Calculated properties

When Mg on Hf's site next to Ta on Hf's site in HfZrO4 [Pc] (polar orthorhombic phase, Hf and Zr in alternate (001) planes, charge -1, atom: Ta with 7 O at 1.87 to 2.25 Å, part of the defect) is calculated with PBEsol ΔSCF on r2SCAN geometries (remark: such values missed their lab check, which had only other elements; the frozen core may make Ta's shifts 10 to 20% too large), the Ta 4f core-level binding energy shift relative to substitutional Ta on the Hf site in charge state +1 is -0.39 eV.